Compound; Space group; System; Theory; Result; experiment
LaMn2N2(0001) surface; P-3m1, No. 164; -; r2SCAN; E_surf 1.53 J/m^2; -
CsV2Se2; I4/mmm; -; r²SCAN+rVV10; E_f -0.97 eV per atom; -
ordered Cd0.5Zn0.5SnSb2; P-42c, No. 112; -; r²SCAN+rVV10; cell volume per atom 32.7 Å³/atom; -
RuSb2O6(211) surface; P42/mnm, No. 136; -; r2SCAN; E_surf 0.48 J/m^2; -
Fe2MoO6; P-1, No. 2; -; r²SCAN+U; "mass density 4.35 g/cc; energy above the lowest-energy combination of other phases 105 meV atom⁻¹"; -
MnBr2; R3m; -; r²SCAN+U+rVV10; "maximum on-site magnetic moment 4.53 μB; magnetization 0.00 T; magnetic energy difference ΔE = E_other − E_FM (lowest-energy other order) -10.2 meV per magnetic atom"; MnBr2 (trigonal, P-3m1): ordered moment = 5 μB (for Mn, 1.35 K)
NiSi3; Pm-3m; -; r2SCAN; "mass density 4.27 g/cc; energy above the lowest-energy combination of other phases 199 meV atom⁻¹; cohesive energy 4.73 eV per atom; electronic density of states at the Fermi level N(E_F) 0.39 per eV per atom"; -
GeB2Se5; P-4m2, No. 115; -; r²SCAN+rVV10; "mass density 4.65 g/cc; energy above the lowest-energy combination of other phases 189 meV atom⁻¹; cohesive energy 3.82 eV per atom"; -
Au2MoO4(CO2); P-1, No. 2; -; r²SCAN+rVV10; E_f -1.21 eV per atom; -
Ga2TiS5; Pnma, No. 62; -; r²SCAN+rVV10; "mass density 3.44 g/cc; energy above the lowest-energy combination of other phases 46 meV atom⁻¹; cohesive energy 4.33 eV per atom"; -
CuHg(SeO3)2; P21/c; -; r2SCAN; E_f -0.75 eV per atom; -
Mo2SiO7; P21, No. 4; -; r²SCAN+rVV10; "mass density 4.26 g/cc; energy above the lowest-energy combination of other phases 85 meV atom⁻¹; cohesive energy 6.00 eV per atom"; -
MoSe; R-3m; -; r²SCAN+rVV10; "mass density 7.52 g/cc; energy above the lowest-energy combination of other phases 371 meV atom⁻¹; cohesive energy 4.55 eV per atom; electronic density of states at the Fermi level N(E_F) 0.55 per eV per atom"; -
ZnHfN; P4/nmm, No. 129; -; r2SCAN; cell volume per atom 12.4 Å³/atom; -
SiTeSe; P21/m, No. 11; -; rev-vdW-DF2; E_f -0.11 eV per atom; -
BaSiF6; R-3m, No. 166; -; r²SCAN+rVV10; "mass density 4.53 g/cc; energy above the lowest-energy combination of other phases -183 meV atom⁻¹; cohesive energy 5.44 eV per atom"; density = 4.279 g/cm³ (288 K)
Li2Tc2N3H; P63/mmc, No. 194; -; HSE06; E_f -0.21 eV per atom; -
MnTi2O6; I41md; -; r²SCAN+U; "mass density 4.52 g/cc; energy above the lowest-energy combination of other phases 18 meV atom⁻¹"; -
Cu2NbO4F; Pma2; -; r2SCAN; "maximum on-site magnetic moment 0.62 μB; magnetization 0.00 T; magnetic energy difference ΔE = E_other − E_FM (lowest-energy other order) -27 meV per magnetic atom"; -
Fe4CoB3; I4/mcm, No. 140; -; PBEsol; "mass density 7.77 g/cc; energy above the lowest-energy combination of other phases 42 meV atom⁻¹; electronic density of states at the Fermi level N(E_F) 0.89 per eV per atom"; -
BaSn2Sb2; R-3m, No. 166; start: HSE06; G0W0@HSE06 with spin-orbit coupling; "class margin from G₀W₀ quasiparticle energies 0.07 eV; E_inv (G0W0, negative for inverted bands) 0.07 eV"; -
NO2(100) surface; P21/m, No. 11; -; r²SCAN+rVV10; IP 6.47 eV; -
Ca2Ga(CN3)(CN2); P1; -; r2SCAN; "mass density 2.94 g/cc; energy above the lowest-energy combination of other phases 262 meV atom⁻¹; cohesive energy 5.31 eV per atom"; -
MgV4O5; I4/m, No. 87; -; r²SCAN+U; cell volume per atom 9.9 Å³/atom; -